DFT results

## tetragonal rutile vanadium dioxide, ferromagnetic
r2SCAN results
remark: doubtful: it includes the strain energy of another functional's geometry
formation energy: -2.67 eV per atom
lab value: VO2 (tetragonal, P42/mnm): formation enthalpy = -713 kJ/mol

## cubic strontium titanium oxide
PBE results
remark: doubtful: it includes the strain energy of another functional's geometry
formation energy: -3.13 eV per atom
lab value: formation enthalpy = -398.9 kcal/mol

## SiGe3 (space group P3m1)
revPBE+D3(BJ) results
formation energy: 0.03 eV per atom

## AlGa2Sb3 (space group Cc)
PET-OMat-S (machine-learned potential) results
formation energy: -0.14 eV per atom

## NbBiBa2O6 (space group P4/mmm)
LDA results
remark: doubtful: it includes the strain energy of another functional's geometry
formation energy: -2.72 eV per atom

## MnLi4Na2O5 (space group I4mm)
PBE+U results
formation energy: -1.80 eV per atom

## Ga2InAlO6 (space group P-3m1)
r2SCAN results
remark: doubtful: it includes the strain energy of another functional's geometry
formation energy: -2.17 eV per atom

## CuSc2GeN4 (space group P-6m2)
PET-OMAD-S (machine-learned potential) results
formation energy: -0.62 eV per atom

## Nb2CN (space group Imma)
vdW-DF results
remark: doubtful: it includes the strain energy of another functional's geometry
formation energy: -0.93 eV per atom

## hexagonal SnTi3
PBEsol results
formation energy: -0.35 eV per atom

## Al3P2As (space group I-4m2)
PBE+D4 results
formation energy: -0.55 eV per atom

## Sc3LaO6 (space group R3)
RPBE results
formation energy: -3.37 eV per atom